First-principles data

compound & space group & case & theory & remark & surface energy [J/m²] \\
\hline
calcium arsenide CaAs2 & Pna2_1, #33 & (010)-oriented surface & r2SCAN & - & 0.35 \\
zinc-blende aluminium antimonide(211) & - & - & r²SCAN+rVV10 & may be polar & 1.02 \\
Ba3HfTa4O15 & Pc & (111) surface & r2SCAN & - & 1.21 \\
Bi2S6O21 & P-1 & (001) surface & r²SCAN+rVV10 & - & 0.22 \\
zinc manganese titanium oxide ZnMnTi2O6 & R3, #146 & (10-17)-oriented surface & r2SCAN & - & 0.94 \\
spiroffite (Mn2Te3O8) & - & (001)-oriented surface & r²SCAN+U & - & 0.40 \\
NbGaGe & Fdd2 & (111) surface & r2SCAN & - & 1.59 \\
zirconium nickel arsenide Zr2NiAs & P2_1/m, #11 & (10-1)-oriented surface, no spin & r2SCAN & - & 1.61 \\
Fe4Ni & Fmmm & (011) surface & r2SCAN & - & 2.46 \\
NaAgCdS2 & P2/m & (112) surface & r²SCAN+rVV10 & - & 0.52 \\
intermetallic Sc2Zn(131) & Cmcm, #63 & - & r2SCAN & - & 1.38 \\
intermetallic Mn3Co4Al(110) & I4/mmm, #139 & - & r2SCAN & - & 2.24 \\
Mn12Ge5 & I4/m & (121) surface & r2SCAN & - & 1.19 \\
BaGaSi5O2N7(010) & P1, #1 & - & r2SCAN & - & 1.77 \\
alpha-arsenic monosulfide(210) & - & - & r²SCAN+rVV10 & - & 0.19 \\
K2PtCl6-type potassium hexahydridosilicate(111) & - & - & r2SCAN & - & 0.17 \\
intermetallic TaW3(010) & Immm, #71 & - & r2SCAN & - & 3.37 \\
intermetallic Mn2Pd3CuIn2(0001) & R3m, #160 & - & r2SCAN & - & 1.36 \\
intermetallic NbNiAl(010) & Amm2, #38 & - & r2SCAN & - & 2.35 \\
iron germanide Fe6Ge5 & C2/m, #12 & (20-1)-oriented surface & r2SCAN & - & 1.24 \\
β-nickel monoaluminide(221) & - & no spin & r2SCAN & - & 2.11 \\
sodium copper sulfide NaCuS2 & Pnnm, #58 & (010)-oriented surface & r2SCAN & - & 0.25 \\
Ga4SbAs3 & P-43m & (310) surface & r2SCAN & - & 0.77 \\
intermetallic PdAg4Au4(411) & I4/mmm, #139 & - & r2SCAN & - & 1.09 \\